DFT results

- Sc4CsB6O2 [R-3m]: r2SCAN+rVV10 crystallographic density Dx 4.45 g/cm3, energy relative to the most stable decomposition products 113 meV/atom, cohesive energy 6.17 eV per atom, N(EF) 0.17 per eV per atom
- CeCa2LiSeS3 [Pnma]: r²SCAN crystallographic density Dx 3.49 g/cm3, energy relative to the most stable decomposition products 30 meV/atom, cohesive energy 4.85 eV per atom